DFT results

Calculations on 6H-silicon carbide (P63mc) (started as P63mc) with GFN1-xTB (tight binding) yield a ΔE relative to P3m1 of -4.71 meV atom⁻¹.